Computed values

Crystal, Case, Method, Remark, Segregation energy from the film's middle (negative if favorable) [eV per La]
"slab model of the orthorhombic Pca21 HfO2 (111) surface (free-standing, 6 cation layers)", "polar c axis, 1 OH⁻ and 1 H⁺ on the positive and negative faces respectively, doping 2 La_Hf and 1 O vacancy per 45 Å², dopants at the negative-face surface cation layer", LDA on r2SCAN+rVV10 geometries, the same calculation in r2SCAN+rVV10 missed its lab check; includes a lasting rearrangement of the host, -1.051